Calculated properties

According to DFT-r2SCAN, a neutral As-on-B antisite (As_B) (site 1 of 5) in Ga₃B₅N₄As₄ [Cm] (32-atom supercell, referenced to the pure elements) (remark: doubtful) has an energy of formation of 3.7 eV. According to HISS, Nb3TaCo4Si4 [Pmm2] has a calculated band gap of 0.0 eV. According to DFT (LDA), the (101) facet of InAg₂Y₃ [P4/mmm] (3.4 Å slab) has a vacuum work function of 4.0 eV. At the DFT-r2SCAN level, a Pb-for-Ga substitution (Pb_Ga) in GaPdCoTi [I-4m2] (1 in every 8 substituted) shows an a-axis length of 3.925 Å, a unit-cell parameter c of 7.127 Å, an average bond length at the dopant site (12 nearest neighbors) of 2.780 Å and a relative variation of the volume per atom of 2.251 %. At the DD-r2SCANH level, a Si-for-C substitution (Si_C) (5-fold site) in Mg₂C₃ [C2/m] (1 in every 36 substituted) shows a calculated maximum bandgap in the neighbourhood of the Fermi energy of 2.247 eV and a calculated HOMO-LUMO gap of 2.247 eV. According to DFT-PBEsol, the (11-20) facet of NiRu₃Mo₂ [P3m1] (5.4 Å slab) has a surface energy γ of 3.1 J/m^2. According to DFT-r2SCAN, a Br-for-Se substitution (Br_Se) in AgYOSe [R-3m] (1 in every 8 substituted) has an a-axis length of 3.924 Å, a unit-cell parameter c of 34.08 Å, an average bond length at the dopant site (10 nearest neighbors) of 3.202 Å and a relative variation of the volume per atom of 1.571 %. According to DFT-r2SCAN, a neutral Sn monovacancy (V_Sn) in SnGe₅ [Pmm2] (cell size N_atoms = 24) has an average outward relaxation of the first-neighbor shell around the defect of -0.416 Å and a maximum atomic displacement in the host lattice of 0.583 Å. According to DFT-HSE06, the (100) surface of Th2NSbO [I-4m2] (12.0 Å film) has a calculated band gap of 0.0 eV. According to OFR2, Ba3Ta2CrO9 [P-3m1] has a magnetization M of 0.1 Bohr magnetons per atom. At the PBEsol+DMFT level, GaHgZnV [Pmmm] shows a largest long-lived d-shell local moment in the paramagnetic state of 1.252 μB, a largest instantaneous d-shell magnetic moment of 2.349 μB and a QP mass enhancement of 2.251. According to PET-MAD-S 1.6 (machine-learned potential), the (100) facet of LiRbCl₂ [P4/nmm] (7.1 Å slab) has a surface energy γ of 0.2 J/m^2. At the HISS level, a Nb-for-Al substitution (Nb_Al) (site 3 of 3) in Al₄CO₄ [Cmc2₁] (dopant: Nb, 12.5%) shows a calculated HOMO-LUMO gap of 2.297 eV and a net magnetic moment of the simulation cell (spin only) of 2 μB. At the DFT-HSE06 level, the (001) facet of AlCu₅Ni₆ [Immm] (10.7 Å slab) shows a DOS within ~0.2 eV of EF of 0.427 states/eV per atom. At the DFT-PBEsol level, the (110) surface of LaGa4Al [Cmcm] (4.3 Å film) shows a surface energy γ of 0.9 J/m^2. According to MS2, the (010) facet of CdMgS₂ [Pmmn] (7.9 Å slab) has an ionization energy of 5.5 eV.